* ordered WS1.5Te0.5, vanadium on the W site (next to 5 S and 1 Te) in a sheet, on 1 of 12 sublattice sites: HSE06 calculated width of the largest electronic gap close to EF 0.895 eV, calculated E_gap (HOMO-LUMO) 0.389 eV, net spin magnetic moment per cell 1 μ_B, maximum site-projected spin moment 0.884 μ_B
* Mg3Cd5Se8 (Pm): MN15 calculated width of the largest electronic gap close to EF 3.415 eV, calculated E_gap (HOMO-LUMO) 3.415 eV